Computed values

As measured, AlN (P63mc) has a = 3.114, c = 4.986 Å (2H) and a density of 3.25 g/cm³ (ceramic). PBEsol gives wurtzite aluminum nitride a lattice constant a of 3.114 Å, a lattice constant c of 4.984 Å, a density of 3.253 g/cm³, a mean distance to the nearest neighbour of 1.892 Å, a shortest distance from Al to its first shell of neighbours of 1.892 Å and a longest distance from Al to its first shell of neighbours of 1.904 Å.